| Crystal | Space group | Case | Theory | Remark | Relative lowering of the 300 K lattice thermal conductivity [%] | Δ(1/κ) at room temperature [m K/kW] |
|---|---|---|---|---|---|---|
| 4H-CSi | P6$_3$mc, No. 186 | interstitial B atom, 4H polytype, charge +1, no free-carrier scattering, 1e20 defects/cm³, averaged over directions | r2SCAN + T-matrix and Boltzmann transport | this method missed its lab check on dopants that give free carriers; the defect's scattering is probably a little low | 37 | 1.4 |
| wurtzite ZnO | P63mc | Ti on Zn's site, charge +2, no free-carrier scattering, 1e20 defects/cm³, averaged over directions | r2SCAN + T-matrix and Boltzmann transport | this method missed its lab check on dopants that give free carriers; the defect's scattering is probably a little low | 23 | 6.4 |
| alpha-Al$_2$O$_3$ | R$\bar{3}$c, No. 167 | W-for-Al substitution, charge +3, no free-carrier scattering, 1e20 defects/cm³, averaged over directions | PBEsol (partly with r2SCAN force constants) + T-matrix and Boltzmann transport | the same calculation in r2SCAN missed its lab check on dopants that give free carriers; the defect's scattering is probably a little low | 40 | 18 |
| wurtzite GaN | P63mc | Ni on Ga's site, neutral, 3 unpaired electrons, 1e20 defects/cm³, averaged over directions | HSE06 (partly with r2SCAN force constants) + T-matrix and Boltzmann transport | the same calculation in r2SCAN missed its lab check; leaves out scattering by the defect's spin or reorientation | 6.6 | 0.30 |
| BN | F-43m | Ta on B's site, neutral, 2 unpaired electrons, 1e20 defects/cm³ | PBEsol (partly with r2SCAN force constants) + T-matrix and Boltzmann transport | the same calculation in r2SCAN missed its lab check; leaves out scattering by the defect's spin or reorientation; rough, as a distortion around the defect is nearly unstable; the force constants are rough | 64 | 2.0 |
| GaInO$_4$Zn | R3m, No. 160 | Cr-for-In substitution, ordered model, neutral, 3 unpaired electrons, 1e20 defects/cm³, averaged over directions | r2SCAN + T-matrix and Boltzmann transport | this method missed its lab check; leaves out scattering by the defect's spin or reorientation; the real, disordered material conducts heat much less well; probably a little high, from the phonon mesh | 6.0 | 2.6 |
| C | Fd$\bar{3}$m, No. 227 | substitutional Ru, neutral, 1e20 defects/cm³ | HSE06 (partly with r2SCAN force constants) + T-matrix and Boltzmann transport | the same calculation in r2SCAN missed its lab check; from a small supercell, whose images affect the defect strongly | 78 | 1.3 |
| zinc-blende GaAs | F-43m | V on Ga's site, neutral, 2 unpaired electrons, 1e20 defects/cm³ | HSE06 (partly with r2SCAN force constants) + T-matrix and Boltzmann transport | the same calculation in r2SCAN missed its lab check; leaves out scattering by the defect's spin or reorientation; from a small supercell, whose images affect the defect strongly | 22 | 6.1 |
| diamond cubic Si | Fd$\bar{3}$m, No. 227 | substitutional S, charge +1, 1 unpaired electron, no free-carrier scattering, 1e20 defects/cm³ | HSE06 (partly with r2SCAN force constants) + T-matrix and Boltzmann transport | the same calculation in r2SCAN missed its lab check on dopants that give free carriers; leaves out scattering by the defect's spin or reorientation; from a small supercell, whose images affect the defect strongly | 63 | 9.7 |
| cubic BAs | F-43m | interstitial C, charge +1, 1 unpaired electron, no free-carrier scattering, 1e20 defects/cm³ | r2SCAN + T-matrix and Boltzmann transport | this method missed its lab check on dopants that give free carriers; leaves out scattering by the defect's spin or reorientation | 89 | 5.6 |
| monoclinic Ga$_2$O$_3$ | - | interstitial H atom, charge +1, no free-carrier scattering, 1e20 defects/cm³, averaged over directions | PBEsol (partly with r2SCAN force constants) + T-matrix and Boltzmann transport | the same calculation in r2SCAN missed its lab check on dopants that give free carriers; the defect's scattering is probably a little low; probably a little high, from the phonon mesh; rough, as an atom is too loosely held to be harmonic | 13 | 8.6 |
| wurtzite AlN | P6$_3$mc, No. 186 | nitrogen monovacancy (V_N), charge +1, no free-carrier scattering, 1e20 defects/cm³, averaged over directions | r2SCAN + T-matrix and Boltzmann transport | this method missed its lab check on dopants that give free carriers; the defect's scattering is probably a little low; a lower structure may have been missed; this charge state may not be the stable one | 47 | 2.5 |
| periclase (MgO) | - | Rh-for-Mg substitution, charge +1, no free-carrier scattering, 1e20 defects/cm³ | HSE06 (partly with r2SCAN force constants) + T-matrix and Boltzmann transport | the same calculation in r2SCAN missed its lab check on dopants that give free carriers; the defect's scattering is probably a little low | 21 | 5.0 |